First-principles data

## alpha-quartz GeO2, germanium-site yttrium, charge 0, spin 1/2, about C1 symmetry, nucleus: Ge with 4 O at 1.70 to 1.77 Å, 4.03 Å from the atom with the most spin
DD-PBE0 on HSE06 geometries results
remark: a lower, rearranged state exists
nuclear quadrupole coupling constant CQ of ⁷³Ge: 33.6 MHz
spin density integrated over the atom's Voronoi cell: 0.000 electrons